Computed values

formula  symmetry  system  theory  result
Al2PAs  Cc  -  HSE06@PBE  calculated direct gap Eg,dir 2.132 eV
cubic RuBiO₃  Pm3̄m  -  LAK  magnetic moment 0.23 μ_B/atom
orthorhombic Cd₄HgTe₅  Imm2  +1.5% uniaxial strain parallel to [100]  DFT-LDA  cell volume per atom 33.4 Å³/atom
tetragonal SnSi₃Ge₄  I4̄2m  applied [001]–[110] shear of +3.6%  GFN1-xTB (tight binding)  E_strained − E_unstrained 4.095 meV per atom; shear stress σs 1.510 GPa